First-principles data

Crystal & Symmetry & System & Method & Remark & Result \\
\hline
an isolated pair of neutral P and Co atoms & - & lowest electronic state found, relative to the separate atoms & scalar-relativistic ωB97M-V & not checked against measurements & pair potential V(r) at r = 1.8 Å -1.204 eV; pair potential V(r) at r = 2 Å -1.744 eV \\
monoclinic HfO2 & P2_1/c, monoclinic & carbon–silicon complex (C_O–Si_Hf), defect charge +3, S = 1/2, O position (3 × Hf, d_avg = 2.08 Å), ~C1 point symmetry & PBEsol on HSE06 geometries & - & total spin population on the C atoms 0.50 electrons; total spin population on the Hf atoms 0.14 electrons; total spin population on the O atoms 0.33 electrons; total spin population on the Si atoms 0.03 electrons \\
gas-phase dissociative electron attachment e⁻ + Ir(hfac)(C2H4) → Ir(C2H4)⁻ + hfac & - & hfac: hexafluoroacetylacetonato & B2GP-PLYP-D3(BJ)//ωB97X-D3(BJ) & not checked against measurements; a ground state's spin is unsure & thermochemical threshold at 0 K 3.67 eV \\
single Al atom on defective monolayer h-BN (free-standing, 4-atom vacancy: one B and its three first neighbours) & - & at the site where it adsorbs & r2SCAN+rVV10 & - & q_Bader(Al) 0.71 e; atomic moment of aluminum by Hirshfeld analysis 0.20 μ_B; net magnetic moment (spin) 1 μ_B; d_min(Al–N) 2.40 Å; d_min(Al–B) 2.40 Å \\
Sb(NMe2)3 adsorbed on hydroxylated α-Al2O3(0001), with 15.3 bridging OH per nm² & - & molecular adsorbate, areal density 0.73 nm⁻² & RPBE-D3//r2SCAN+rVV10 & not checked against measurements & E_slab+ads − E_slab − E_ads,free -0.92 eV \\
monoclinic (P21/c) Hf0.5Zr0.5O2 with Yb on 18.8% of the cation sites and compensating vacancies on 4.69% of the O sites & - & stress-free, one quasi-random Hf13Zr13Yb6O61 cell & r2SCAN+rVV10 & not checked against measurements; the monoclinic phase is strongly distorted; 4f levels left out & computed bandgap (counting any defect levels) 4.1 eV \\
clean (10-10)-oriented GaN surface & - & Cl atom (in Cl3Hf; bonded to Hf, and to Ga of the surface; one of 2 alike) of the adsorbed product of the step HfCl4 → HfCl3* + Cl*, adsorbate coverage of 1.01 per nm² & PBEsol ΔSCF on r2SCAN+rVV10 geometries & its lab check passed, but had no case like this; the product may have lower forms & Cl 2p3/2 XPS binding energy referred to the vacuum level of the surface before adsorption and calibrated to a single measured peak 204.32 eV \\
amorphous oxide of In and Ga in the atomic ratio 2:1 & - & In atom (bonded to 5 O at 2.02 to 2.26 Å), defect-free quenched configuration #1 & r2SCAN with semicore states & such values missed their lab check, which had only other elements; a learned potential made the glass & ¹¹⁵In quadrupolar coupling constant C_Q 129 MHz \\
amorphous SiO2 with 4.1 OH per nm² & - & C atom (in a molecule with no bond to the surface; bonded to 3 H and C; C-C 1.53 Å; one of 2 alike) of intact adsorbed Zr(NEtMe)4, coverage 0.69 per nm² & r2SCAN on r2SCAN+rVV10 geometries & one small patch, and a learned potential made the glass; the surface is metastable, as it has a lower form; at best metastable, as a reacted form is lower & ground-state Bader charge of C 0.08 e; Bader charge on core-ionised C, counting the hole's positive charge -1.07 e; gain in QTAIM electron population of the adsorbate due to the core hole (exaggerates the charge transfer) 0.06; peak-to-peak variation of the initial-state carbon 1s shift among like atoms 0.08 eV \\
cubic Al & Fm-3m, cubic & non-close-packed step running along [11-2] on the (111) surface, no reconstruction, monolayer-high & RPBE on rescaled PBEsol geometries & the same calculation in r2SCAN+rVV10 missed its lab check; not converged with the slab's thickness or the k-mesh; not resolved from 1 & ratio of step energies (this one's per length to that of the A step (close-packed, with a square microfacet)) 1.04 \\
amorphous In-Ga-Zn-O (In:Ga:Zn = 1:1:2) & - & O atom (bonded to 1 Ga and 3 Zn; 3.95 Å from the defect) at interstitial H (charge -1; as a hydroxyl; nearest metals Ga at 2.3 Å, Zn at 2.4 Å, Zn at 2.5 Å, Zn at 2.5 Å and In at 3.1 Å) & r2SCAN meta-GGA & such values missed their lab check; a learned potential made the glass; it may ionize in a larger cell; metals trap two of the electrons, and in HSE06 such forms are almost never as stable as charge +1 & ¹⁷O QCC (C_Q) 1.30 MHz; electric field gradient asymmetry parameter 0.39 \\
gaseous ScO(OH)⁻ & - & doublet, anion of: hydroxooxoscandium & ωB97X-D3(BJ) & - & shortest centre–ligand Sc–O bond distance 1.716 Å; longest centre–ligand distance r_max(Sc–O) 1.984 Å; ∠O–Sc–O 118 ° \\
reaction CCN* → C2* + N* on Ru/Si-terminated CsCl-type RuSi(110) & - & - & harmonic transition-state theory on optB88-vdW//rev-vdW-DF2 & the same calculation in rev-vdW-DF2 missed its lab check on barriers; a much lower path may exist & log10 of the forward rate constant in s⁻¹ at 200 °C -10.0; log10 of the forward rate constant in s⁻¹ at 300 °C -6.2; log10 of the forward rate constant in s⁻¹ at 400 °C -3.6; log10 of the reverse rate constant in s⁻¹ at 300 °C, per site at unit coverages -1.0 \\
bixbyite Dy2O3 & - & zinc at an interstitial site & DD-RSH-CAM & a lower state may be missing; the host's gap may be too wide; this method missed its lab check; 4f levels left out & trap level Et − Ev (2+/0) 5.39 eV; trap depth Ec − Et (2+/0) 1.35 eV; trap level Et − Ev (0/1-) 5.80 eV; trap depth Ec − Et (0/1-) 0.94 eV; trap level Et − Ev (1-/2-) 6.29 eV; trap depth Ec − Et (1-/2-) 0.45 eV \\
the reaction CCCCC* → CCC* + C2* on Ru(10-15) & - & - & harmonic transition-state theory on optB88-vdW//rev-vdW-DF2 & the same calculation in rev-vdW-DF2 missed its lab check on barriers & log10 of the forward rate constant in s⁻¹ at 200 °C 5.4; log10 of the forward rate constant in s⁻¹ at 300 °C 6.8; log10 of the forward rate constant in s⁻¹ at 400 °C 7.8; log10 of the reverse rate constant in s⁻¹ at 300 °C, per site at unit coverages -1.6 \\
the reaction tmeda* + O* → CH3N(CH3)CH2CHN(CH3)CH3* + OH* on Ni(111) & - & tmeda: tetramethylethylenediamine & optB88-vdW//rev-vdW-DF2 & not checked against measurements & surface reaction energy ΔE, each adsorbate in its own cell 0.04 eV \\
scission of surface-bound CH2NH2 into surface-bound CH2 and NH2 on Ir(111) & - & - & rev-vdW-DF2 & this method missed its lab check & reaction barrier measured from the adsorbed reactant 1.85 eV \\
(0001) LaF3 & - & ligand transfer F* + SiCl4 → Cl* + SiFCl3, which hands Cl to a top La atom (originally bonded to 9 F; already with 1 Cl in place of as many F), in-plane supercell area: 1.33 nm2 & HSE06-D3(BJ)//r2SCAN+rVV10 & r2SCAN+rVV10 missed its lab check on barriers; other bonds change too; the barrier may be largely the molecule's release from another site & barrier height measured from the adsorbed state 0.41 eV; transition-state energy relative to the separated reactants -0.35 eV; reverse barrier height referenced to the adsorbed products 1.03 eV; overall activation energy with desorption included, taken as the largest climb from any state to a later one 0.73 eV \\
interstitial H in amorphous In-Ga-Zn oxide (In:Ga:Zn = 1:1:4) & - & Fermi level at the conduction band minimum, against ½H2 & HISS & a learned potential made the glass; the activation energy is too high, to judge by measurements & standard deviation over samples of the lowest formation energy plus long-range migration barrier, charge +1 0.14 eV \\
amorphous oxide of In and Ga in the atomic ratio 1:1 & - & O atom (bonded to 1 In and 2 Ga; 3.11 Å from the defect) at an O vacancy (charge 0; the missing O was bonded to 3 In and 1 Ga; nearest metals Ga at 1.8 Å, In at 1.8 Å, In at 2.2 Å, In at 2.5 Å and Ga at 3.3 Å) & r2SCAN meta-GGA & such values missed their lab check; a learned potential made the glass & ¹⁷O QCC (C_Q) 2.42 MHz; electric field gradient asymmetry parameter 0.53 \\
first intermediate in the aqueous cleavage of the Si-Si bond of SiF-Si at a corner of a ten-atom cage cut from silicon and capped with H, as on a (111) face (a cluster model of silicon) by HF & - & 3 further explicit waters, etchant at 1 mol/L, associative path; at this point: adduct & B3LYP-D4/C-PCM & - & length of the Si–Si bond to the leaving group 2.474 Å \\
Ge(100)-2×1:H, with a single H on every dimer atom & - & Ge2H6 adsorbed, 1.28 nm² periodic slab model & transition-state theory on r2SCAN+rVV10 & not checked against measurements & 150 °C rate constant for desorption as the intact molecule, as log10(k/s⁻¹) 12.5 \\
monoclinic (P21/c) Hf0.5Zr0.5O2 with Sn on 6.25% of the cation sites & - & stress-free, one quasi-random Hf15Zr15Sn2O64 cell & r2SCAN+rVV10 & not checked against measurements & min(apc, bpc, cpc) 5.109 Å; intermediate pseudocubic lattice parameter 5.199 Å; largest of the three pseudocubic cell lengths 5.283 Å \\
clean amorphous InGaZnO4 & - & Mo atom (bonded to 6 C) of intact adsorbed Mo(CO)6, adsorbate coverage of 0.86 per nm² & r2SCAN+rVV10 & one small patch, and a learned potential made the glass & minimum Mo–C bond length 2.01 Å; distance from Mo to its farthest bonded C neighbor 2.08 Å; height relative to the topmost heavy atom of the surface before adsorption 1.6 Å \\